Computed values

formula, space group, system, functional, remark, result
SSeSn2, "Amm2, #38", biaxially strained by -0.5% in the (001) plane, rev-vdW-DF2, doubtful: the gap is so narrow that the bands may be inverted, hole effective mass (harmonic mean over directions) 0.114 m₀
BrClCs2I4Sn, "I4mm, #107", "(001) biaxial strain, ε_∥ = +3%, ε_⊥ = 0", PBEsol, doubtful, hole effective mass (harmonic mean over directions) 0.825 m₀
Al2LaO6Y, "R3, #146", -, LAK, -, hole effective mass (harmonic mean over directions) 1.986 m₀
GeIn2O7Si, "Cm, #8", -, PBE+D3, -, hole effective mass (harmonic mean over directions) 2.101 m₀
HfO8Si2Sn, "P3m1, #156", -, PBE, -, hole effective mass (harmonic mean over directions) 2.114 m₀
Ca2NF (calcium nitride fluoride), "P-3m1, #164", -, PBE+D3(BJ), doubtful, hole effective mass (harmonic mean over directions) 1.345 m₀
SrSc2HfO6, P4/mmm, -, PBEsol, doubtful, hole effective mass (harmonic mean over directions) 0.983 m₀
O6SnSr2Ti, "I4/m, #87", -, PBE, doubtful, hole effective mass (harmonic mean over directions) 1.711 m₀
Pb3GeSSe2Te, -, "sheet, +1.5% uniaxial strain along a shortest lattice vector", LDA (VWN), -, hole effective mass (harmonic mean over directions) 0.262 m₀
O4SnTe, "Cmmm, #65", -, LDA+U, -, hole effective mass (harmonic mean over directions) 0.612 m₀
BrClPd, "Cc, #9", uniaxial strain ∥ [100]: -1%, rev-vdW-DF2, -, hole effective mass (harmonic mean over directions) 1.754 m₀; E_strained − E_unstrained 0.324 meV atom⁻¹; uniaxial tensile stress (negative in compression) -0.293 GPa
CO6SiSn, "P2, #3", -, PBE, -, hole effective mass (harmonic mean over directions) 2.551 m₀